Calculated properties

r2SCAN with independent particles and HSE06's gap predicts that ordered Ge0.75Si0.25O2 (space group #14) (gap: HSE06, wavelength: 589, thickness: 500) has a polarization-dependent absorption edge shift of 0.89 eV, a linear absorption coefficient at a wavelength of 589 nm of 0.00 per μm, a theoretical maximum solar cell efficiency for a film 500 nm thick of 0.0 %, a high-frequency dielectric constant ε_∞ in the independent-particle approximation of 3.51 and a V-number of 63.2.
r2SCAN+rVV10 with independent particles and HSE06's gap predicts that Lu3O3SCl (space group R-3m) (gap: HSE06, wavelength: 589, thickness: 500) has a polarization-dependent absorption edge shift of 0.55 eV, a linear absorption coefficient at a wavelength of 589 nm of 0.00 per μm, a high-frequency dielectric constant ε_∞ in the independent-particle approximation of 4.37 and a V-number of 35.7.
r2SCAN with independent particles and HSE06's gap predicts that BeSiAs2 (space group #26) (gap: HSE06, wavelength: 589, thickness: 500) has a polarization-dependent absorption edge shift of 0.65 eV, a linear absorption coefficient at a wavelength of 589 nm of 1.44 per μm, a theoretical maximum solar cell efficiency for a film 500 nm thick of 16.4 % and a high-frequency dielectric constant ε_∞ in the independent-particle approximation of 9.31.
r2SCAN+rVV10 with independent particles and HSE06's gap gives Ca3Be4Zn2As6 (space group #164) (gap: HSE06, wavelength: 589, thickness: 500) a polarization-dependent absorption edge shift of 0.11 eV, a linear absorption coefficient at a wavelength of 589 nm of 0.00 per μm, a theoretical maximum solar cell efficiency for a film 500 nm thick of 4.8 % and a high-frequency dielectric constant ε_∞ in the independent-particle approximation of 9.26.
r2SCAN+rVV10 with independent particles and HSE06's gap predicts that Be3Ga7AlI16 (space group #1) (gap: HSE06, wavelength: 589, thickness: 500) has a polarization-dependent absorption edge shift of 0.26 eV, a linear absorption coefficient at a wavelength of 589 nm of 0.00 per μm, a theoretical maximum solar cell efficiency for a film 500 nm thick of 4.1 %, a high-frequency dielectric constant ε_∞ in the independent-particle approximation of 5.44 and a V-number of 10.4.